Calculated properties

With r²SCAN, we obtain for an In atom (bonded to 5 O; 3.87 Å from the defect) at interstitial H (charge -1; as H on metal; nearest metals Ga at 1.7 Å, In at 2.0 Å, Ga at 2.6 Å, In at 3.6 Å and Ga at 3.7 Å) in amorphous oxide of In and Ga in the atomic ratio 3:1 (remark: such values missed their lab check, which had only other elements; a learned potential made the glass; usually not the lowest form at this charge; the sign means little, as η is near 1) a QCC C_Q for In-115 of 106 MHz and a η_Q of 0.91.
Calculations on an In atom (bonded to 5 O; 3.08 Å from the defect) at an O vacancy (charge +2; the missing O was bonded to 1 In and 3 Zn; nearest metals Zn at 2.2 Å, Zn at 2.2 Å, Zn at 2.3 Å, In at 2.4 Å and Zn at 3.0 Å) in a-In–Ga–Zn–O with cation ratio In:Ga:Zn = 1:3:6 with HSE06 on r2SCAN geometries (remark: such values missed their lab check, which had only other elements; a learned potential made the glass; includes a lasting rearrangement of the glass) yield a QCC C_Q for In-115 of -387 MHz.
With HSE06 on r2SCAN geometries, we obtain for an In atom (bonded to 6 O at 2.10 to 2.34 Å) in amorphous oxide of In and Ga in the atomic ratio 1:1 (quenched sample no. 7, free of defects) (remark: such values missed their lab check, which had only other elements; a learned potential made the glass; the sign means little, as η is near 1) a QCC C_Q for In-115 of -159 MHz.
Calculations on an In atom (with a share of the trapped electrons; neighbours O at 2.10, 2.29 and 2.31 Å; nearest metal In at 3.26 Å; 1.68 Å from the defect) at an O vacancy with one H 3.2 Å away (charge -1; as H on metal; the missing O was bonded to 1 In, 1 Ga and 1 Zn; the metals nearest to the vacant site are In at 1.7 Å, In at 2.0 Å, In at 2.3 Å, Zn at 2.3 Å and Zn at 3.7 Å) in a-In–Ga–Zn–O with cation ratio In:Ga:Zn = 5:1:6 with HSE06 on r2SCAN geometries (remark: such values missed their lab check, which had only other elements; a learned potential made the glass; the structure isn't a minimum in HSE06; metals trap two of the electrons, and in HSE06 such forms are almost never as stable as charge +1) yield a QCC C_Q for In-115 of -275 MHz and a η_Q of 0.75.
Calculations on an In atom (bonded to 6 O; 3.41 Å from the defect) at interstitial H (charge +1; as a hydroxyl; nearest metals Ga at 2.4 Å, In at 2.6 Å, Ga at 2.7 Å, Ga at 3.1 Å and Ga at 3.2 Å) in amorphous In-Ga-Zn oxide (In:Ga:Zn = 3:2:1) with LAK on r2SCAN geometries (remark: such values missed their lab check, which had only other elements; a learned potential made the glass; includes a lasting rearrangement of the glass) yield a QCC C_Q for In-115 of 240 MHz.
With r²SCAN, we obtain for an In atom (bonded to 5 O; 2.62 Å from the defect) (the higher in coupling of 2 such) at interstitial H (charge +1; as a hydroxyl; nearest metals In at 2.6 Å, In at 2.6 Å, In at 2.6 Å, Zn at 2.7 Å and Zn at 3.0 Å) in amorphous InGaZnO4 cooled from the melt at 3 K/ps (remark: such values missed their lab check, which had only other elements; a learned potential made the glass) a QCC C_Q for In-115 of -210 MHz and a η_Q of 0.69.
With HSE06 on r2SCAN geometries, we obtain for an In atom (bonded to 6 O; 3.67 Å from the defect) at interstitial H (charge +1; as a hydroxyl; nearest metals In at 2.6 Å, In at 2.7 Å, In at 2.8 Å, In at 2.9 Å and In at 3.0 Å) in amorphous oxide of In and Zn in the atomic ratio 2:1 (remark: such values missed their lab check, which had only other elements; a learned potential made the glass) a QCC C_Q for In-115 of 294 MHz.
Calculations on an In atom (with a share of the trapped electrons; neighbours O at 2.16, 2.18, 2.18 and 2.29 Å; nearest metal Zn at 2.65 Å; 2.1 Å from the defect) at an O vacancy holding one H (charge -1; as H on metal; the missing O was bonded to 1 In and 3 Zn; nearest metals Zn at 1.6 Å, Zn at 1.9 Å, In at 2.1 Å, Zn at 2.5 Å and Zn at 3.1 Å) in amorphous oxide of In and Zn in the atomic ratio 1:5 with r²SCAN (remark: such values missed their lab check, which had only other elements; a learned potential made the glass; it may ionize in a larger cell; metals trap two of the electrons, and in HSE06 such forms are almost never as stable as charge +1) yield a QCC C_Q for In-115 of -193 MHz and a η_Q of 0.31.